Simulation summary

r²SCAN+rVV10 gives the reaction CH3Cl(g) → CH3* + Cl* (dissociative adsorption) at the two atoms of one dimer (bare Si and bare Si) on otherwise H-covered 3C-SiC(001)-2×1 (1.52 nm² cell) a r(C-Si), bond formed, in the product geometry of 1.88 Å and a r(Cl-Si), bond formed, in the product geometry of 2.08 Å.